DFT results

formula	space group	method	bulk modulus B [GPa]
tetragonal ordered BaSe0.8Te0.2	#87	DFT (r2SCAN)	37